{"compound": "ordered Hf0.75Ti0.25Se2", "space_group": "#25", "method": "DFT (PBE)", "remark": "doubtful: the gap is so narrow that the bands may be inverted", "reciprocal of the direction-averaged inverse hole effective mass [m_e]": 0.270}
{"compound": "YSc3In3N7", "space_group": "R3m", "method": "DFT (PBEsol)", "reciprocal of the direction-averaged inverse hole effective mass [m_e]": 0.409}
{"compound": "InGa3Se2S2", "space_group": "#156", "system": "external pressure of 2 GPa", "method": "PBE+D3(BJ)", "reciprocal of the direction-averaged inverse hole effective mass [m_e]": 0.267}
{"compound": "trigonal Se", "space_group": "P3221", "system": "-2.25% uniaxial strain along [11-20], other dimensions held", "method": "GLLB-SC", "remark": "doubtful", "reciprocal of the direction-averaged inverse hole effective mass [m_e]": 0.378, "measured": "unstrained Se (trigonal, P3121): hole mass 1.4 m_e (density-of-states)"}
{"compound": "Ge2Si", "space_group": "#119", "method": "rev-vdW-DF2", "reciprocal of the direction-averaged inverse hole effective mass [m_e]": 0.088}
{"compound": "wurtzite AlN", "space_group": "P63mc", "system": "-1% biaxial strain in the (10-10) plane", "method": "MS2", "reciprocal of the direction-averaged inverse hole effective mass [m_e]": 0.655}
{"compound": "AgInNCl", "space_group": "#160", "method": "LAK", "remark": "doubtful: the gap is so narrow that the bands may be inverted", "reciprocal of the direction-averaged inverse hole effective mass [m_e]": 0.141}
{"compound": "zirconium tin platinum sulfide (Zr2SnPtS8)", "space_group": "#12", "method": "DFT (PBE)", "remark": "doubtful", "reciprocal of the direction-averaged inverse hole effective mass [m_e]": 0.726}
{"compound": "scandium gallium aluminum oxide (Sc2GaAlO6)", "space_group": "#187", "system": "[1-100] axis strained uniaxially by -2.25%", "method": "DFT (PBEsol)", "reciprocal of the direction-averaged inverse hole effective mass [m_e]": 1.174, "strain energy [meV/atom]": 3.724, "σ (uniaxial, tension positive) [GPa]": -4.924}
{"compound": "SSi3O8", "space_group": "C2", "method": "DFT (PBEsol)", "remark": "doubtful", "reciprocal of the direction-averaged inverse hole effective mass [m_e]": 4.445}
{"compound": "barium calcium zirconium oxide (BaCaZr2O6)", "space_group": "#65", "method": "DFT (r2SCAN)", "reciprocal of the direction-averaged inverse hole effective mass [m_e]": 1.263}
{"compound": "WMo3S6Se2", "space_group": "#8", "system": "external pressure of 1.5 GPa", "method": "DFT (LDA)", "reciprocal of the direction-averaged inverse hole effective mass [m_e]": 0.694}